First-principles data

Calculations on the band of the C-C stretch of CH3 bonded to C (mixed with the wag of CH2 bonded to C and Ru; rock of CH2 bonded to C and Ru; the higher in wavenumber of 2 such; one mode per cell) at the reacting site after the step Ru(dmbd)(CO)3 → Ru(dmbd)(CO)2* + CO* (dmbd = 2,3-dimethylbutadiene) on bare (110)-oriented W (1.1 nm² per periodic cell) with DFT (PBEsol) (remark: not checked against measurements; the product may have lower forms) yield an IR intensity per cell with the field normal to the surface of 0.0 km/mol. With harmonic transition-state theory on rev-vdW-DF2, we obtain for Rh(acac)3* -> Rh(acac)2* + acac* on Rh(211), NH precoverage 5.6 per nm² (1.78 nm² cell, acac: acetylacetonate) (remark: this method missed its lab check on clean surfaces' barriers; any barrier to entering the layer is left out; DFT didn't follow the whole path; may be too fast, as any rise to the separated fragments isn't counted) a log10 of the probability of reaction per impinging gas molecule at 300 °C, provided the layer does not block it of -7.8. With r²SCAN with semicore states, we obtain for an In atom (bonded to 5 O at 2.02 to 2.61 Å) in amorphous In-Ga-Zn oxide (In:Ga:Zn = 1:1:2) (defect-free, quenched sample 8) (remark: such values missed their lab check, which had only other elements; a learned potential made the glass) a quadrupole coupling constant C_Q of ¹¹⁵In of -331 MHz. With r2SCAN meta-GGA, we obtain for an O atom (bonded to 1 In and 2 Zn; 3.18 Å from the defect) at interstitial H (charge -1; as a hydroxyl; nearest metals Zn at 2.4 Å, In at 2.6 Å, In at 2.7 Å, Zn at 2.8 Å and In at 2.9 Å) in amorphous In-Zn mixed oxide with a molar In-to-Zn ratio of 2:1 (remark: such values missed their lab check; a learned potential made the glass; it may ionize in a larger cell; metals trap two of the electrons, and in HSE06 such forms are almost never as stable as charge +1; includes a lasting rearrangement of the glass) a C_Q (e²qQ/h) of ¹⁷O of 1.78 MHz and a quadrupolar asymmetry parameter η_Q of 0.81. Calculations on the gas-phase oxidative addition Pt(CH3)2(COD) + PH3 → PtH(CH3)2(PH2)(COD) (cod: 1,5-cyclooctadiene) with PW6B95-D3(BJ)//ωB97X-D3(BJ) (remark: the same calculation in ωB97M-V missed its lab check on activation energies) yield an activation enthalpy ΔH‡ at 298 K for the singlet pathway from isolated reactants of 90.8 kJ/mol. Calculations on wurtzite CdS (P63mc) with In on 2.78% of the Cd sites (5.5×10²⁰ cm⁻³) (periodic array of neutral dopants, at the undoped r2SCAN+rVV10 lattice, no spin-orbit coupling) with TASK on r²SCAN geometries (remark: the same calculation in HSE06 missed its lab check) yield a m*_opt ∥ c (undoped host, rigid bands, same n) of 0.366 m_0 and an in-plane (⊥ c) electron optical mass for the rigid-band host at equal carrier concentration of 0.413 m_0. With transition-state theory on HSE06-D3(BJ)//r²SCAN+rVV10, we obtain for the reaction SiH3CH3(g) → SiH2CH3* + H* (dissociative adsorption) at two top atoms that face each other across a trough (bare Si and bare Si) on otherwise hydrogen-terminated Si(110) surface (in-plane supercell area 1.25 nm²) (remark: r2SCAN+rVV10 missed its lab check on barriers) a base-10 logarithm of the per-site rate (s⁻¹, per free site) of barrier crossing from the gas at 1 Torr and 400 °C of 3.7, a base-10 logarithm of the per-site rate (s⁻¹, per free site) of barrier crossing from the gas at 1 Torr and 600 °C of 3.3, a base-10 logarithm of the per-site rate (s⁻¹, per free site) of barrier crossing from the gas at 1 Torr and 800 °C of 3.1, a base-10 logarithm of the per-site rate (s⁻¹, per free site) of barrier crossing from the gas at 1 Torr and 1000 °C of 3.0, a common logarithm of the rate constant in s⁻¹ for the adsorbed reactant to cross the barrier at 400 °C of 12.0 and a common logarithm of the rate constant in s⁻¹ for the adsorbed reactant to cross the barrier at 600 °C of 12.1. With r²SCAN on HSE06 geometries, we obtain for the O-Hf pair (O_i–Hf_Si) in α-quartz O2Si (charge +2, spin 1, about C1 symmetry, nucleus: O with 1 Si at 1.62 Å and 1 Hf at 1.93 Å, 2.57 Å from the atom with the most spin) (remark: in a test radical the isotropic part was over 25% off the all-electron value) an isotropic ¹⁷O HFCC of -6.91 MHz and a ¹⁷O dipolar hyperfine coupling T (A∥ = a_iso + 2T) of -3.86 MHz. With r²SCAN on HSE06 geometries, we obtain for a silicon–oxygen divacancy (VSi–VO) in zircon-type O4SiZr (charge -1, spin 1/2, about C1 symmetry, nucleus: Zr with 8 O at 2.00 to 2.40 Å, 2.15 Å from the atom with the most spin) (remark: this charge is never the stable one) a ⁹¹Zr quadrupole coupling constant C_Q of 14.1 MHz and a Voronoi atomic spin population ρ of -0.007 electrons. With r²SCAN on HSE06 geometries, we obtain for the Y-F pair (YHf–FO) in m-HfO2 (charge -1, spin 1/2, on the O site with 3 Hf at a mean 2.08 Å, about C1 symmetry, nucleus: Y with 6 O at 2.15 to 2.33 Å and 1 F at 2.24 Å, part of the defect, 4.22 Å from the atom with the most spin) a Voronoi atomic spin population ρ of 0.000 electrons. Calculations on the etch step (*Ge)2(*SiH)Ge• + HF(g) → (*Ge)2(*SiH)GeF + H(g) (the dangling bond taking F from HF) on H/Si0.5Ge0.5(100)-(2×1) at a coverage of one H on each dimer atom (A_cell = 1.22 nm²) with RPBE//r²SCAN+rVV10 (remark: not checked against measurements; one random arrangement of the alloy) yield a reaction energy from separated reactants to separated products of 1.27 eV. Calculations on a substitutional Tc impurity (TcC) in diamond (C) (charge 0, spin 1/2, about D2d symmetry, nucleus: C with 3 C at 1.50 to 1.51 Å and 1 Tc at 1.83 Å, 1.83 Å from the atom with the most spin, mean of 4 alike) with PBEsol on HSE06 geometries yield a carbon-13 contact hyperfine coupling of -10.9 MHz, a ¹³C anisotropic hyperfine parameter b (A∥ = a + 2b) of 0.88 MHz and a Voronoi atomic spin population ρ of 0.017 electrons. With r²SCAN+rVV10, we obtain for a surface O atom (bonded to 2 Zr, and to O of the adsorbate; 0.1 Å above the adsorbate-free surface's top heavy atom) beside intact adsorbed O3 on clean monoclinic ZrO2(-111) slab (at a coverage of 0.75/nm²) a shortest O–Zr bond of 2.21 Å, a longest O–Zr bond of 2.22 Å and a d(O_surf–O_ads) of 1.46 Å. Calculations on the aqueous conversion of [Hf(C6H4O2)2(OH)2]²⁻ (distorted octahedral, singlet, ligand bound by 4 phenolic O) to [Hf(C6H4O2)(C6H5O2)(OH)3]²⁻ (octahedral, singlet, ligand bound by 3 phenolic O, protonated at phenolic O) (balanced by liquid water; ligand, in any protonation state: catecholate) with PBE0-D3(BJ)/SMD//B3LYP-D4 with no outer waters (remark: not checked against measurements) yield a standard-state Gibbs free energy change (25 °C) of 22.3 kJ/mol. Calculations on sphalerite-structure AlN:(Ga,Lu) with 8.33 at.% Ga and 8.33 at.% Lu relative to all cations (fully relaxed Al40Ga4Lu4N48 supercell, one special quasi-random structure) with DFT (PBEsol) (remark: the same calculation in HSE06 missed its lab check) yield a theoretical band gap (counting any defect levels) of 3.08 eV. Calculations on an O atom (bonded to 4 In; 2.50 Å from the defect) at an O vacancy with one H 2.6 Å away (charge -1; as H on metal; the missing O was bonded to 3 In; the metals nearest to the vacant site are In at 1.7 Å, In at 1.8 Å, In at 2.3 Å, In at 3.1 Å and Ga at 3.4 Å) in a-InGaZnO (In:Ga:Zn = 2:1:1) with r2SCAN meta-GGA (remark: such values missed their lab check; a learned potential made the glass; it may ionize in a larger cell; metals trap two of the electrons, and in HSE06 such forms are almost never as stable as charge +1) yield a C_Q (e²qQ/h) of ¹⁷O of 3.03 MHz and a quadrupolar asymmetry parameter η_Q of 0.86.